crystal; symmetry; system; theory; 5 nm particle formation energy from slabs optimized with a machine learning potential rather than DFT [eV/atom]
MoSnO4; P213, cubic; -; r2SCAN+U+rVV10, with faces that a learned potential relaxed and DFT didn't; -1.736
TaHfBa2KO7; P4/mmm, tetragonal; -; r2SCAN, with faces that a learned potential relaxed and DFT didn't; -3.123
Ca6Sn2O; Fm-3m; face: (1 0 0); r2SCAN, with faces that a learned potential relaxed and DFT didn't; -1.057
SnCuCsS3; C2/c, monoclinic; -; r2SCAN+rVV10, with faces that a learned potential relaxed and DFT didn't; -0.735
Zn8RbCsSb2Te6O32; P-1, triclinic; -; r2SCAN, with faces that a learned potential relaxed and DFT didn't; -1.282
Rh5In4Li2NaF30; P-3, trigonal; -; r2SCAN, with faces that a learned potential relaxed and DFT didn't; -2.274
Tl2Zr3C2; R-3m, rhombohedral; -; r2SCAN, with faces that a learned potential relaxed and DFT didn't; -0.459
GaZn3NaSe5; P213, cubic; -; r2SCAN+rVV10, with faces that a learned potential relaxed and DFT didn't; -0.781
Bi6Zr9CsN6; P31m, trigonal; -; r2SCAN, with faces that a learned potential relaxed and DFT didn't; -1.072
ZnBaO2; P3121, trigonal; -; r2SCAN, with faces that a learned potential relaxed and DFT didn't; -2.127
BiIn3; I-42d, tetragonal; face: (0 0 1); r2SCAN+rVV10, with faces that a learned potential relaxed and DFT didn't; 0.129
Ru4Li5O12; P2/m, monoclinic; -; r2SCAN, with faces that a learned potential relaxed and DFT didn't; -1.454
ScOF; P42/m, tetragonal; -; r2SCAN+rVV10, with faces that a learned potential relaxed and DFT didn't; -3.968
Al3Cu2Gd3O12; Ia-3d, cubic; -; r2SCAN+U, with faces that a learned potential relaxed and DFT didn't; -2.696
Ru2Sr7O12; Pbam, orthorhombic; face: (2 0 3); PBEsol, with faces that a learned potential relaxed and DFT didn't; -2.174
BeCN2; P-3c1, trigonal; -; r2SCAN, with faces that a learned potential relaxed and DFT didn't; -0.511
WRb8P4; Fd-3m, cubic; -; r2SCAN+rVV10, with faces that a learned potential relaxed and DFT didn't; -0.324
W5As4; I4/m, tetragonal; -; PBEsol, with faces that a learned potential relaxed and DFT didn't; 0.144
BaRuSi; P4/nmm; -; r2SCAN, with faces that a learned potential relaxed and DFT didn't; -0.451
BaReAsO7; P21; -; r2SCAN, with faces that a learned potential relaxed and DFT didn't; -1.989
monoclinic LiVO3; C2/c; -; PBEsol, with faces that a learned potential relaxed and DFT didn't; -2.328
Zn6Er3Si2; R-3m, rhombohedral; -; r2SCAN, with faces that a learned potential relaxed and DFT didn't; -0.310
YTl3F6; P21/c, monoclinic; -; r2SCAN, with faces that a learned potential relaxed and DFT didn't; -2.847
BeK3F5; I4/mcm, tetragonal; -; PBEsol, with faces that a learned potential relaxed and DFT didn't; -2.946
TaHfMg3La3O12; Ia-3, cubic; -; r2SCAN, with faces that a learned potential relaxed and DFT didn't; -3.296
CuMgP; F-43m, cubic; -; r2SCAN+rVV10, with faces that a learned potential relaxed and DFT didn't; -0.325
LiBSe2; P-4m2, tetragonal; face: (0 0 1); r2SCAN+rVV10, with faces that a learned potential relaxed and DFT didn't; -0.505
K2Si2O5; I4/mcm; -; r2SCAN, with faces that a learned potential relaxed and DFT didn't; -2.577
KSrAuTe; P4/mmm; face: (0 0 1); r2SCAN+rVV10, with faces that a learned potential relaxed and DFT didn't; -0.950
La3Sr2Ge3; P63/mcm, hexagonal; face: (0 0 1); r2SCAN+rVV10, with faces that a learned potential relaxed and DFT didn't; -0.570
IrLaK3O6; R-3c, rhombohedral; -; PBEsol, with faces that a learned potential relaxed and DFT didn't; -1.658
Na3Li3Cr2F12; Ia-3d; -; r2SCAN+U, with faces that a learned potential relaxed and DFT didn't; -3.074